First-principles data

r2SCAN+SOC run on Au2ZnSiS4 (space group Pmn21) (remark: doubtful: it includes the strain energy of another functional's geometry) finished: formation enthalpy = -0.44 eV per atom
DFT-PBEsol run on Ga7P2Sb5 (space group R3m) finished: formation enthalpy = -0.14 eV per atom